Calculated properties

PBE+SOC run on In3Al2GaSe4Te2, nanosheet (remark: doubtful: it includes the strain energy of another functional's geometry) finished: energy of mixing from In3Ga3Se4Te2 and In3Al3Se4Te2 as such sheets = 2.537 meV/atom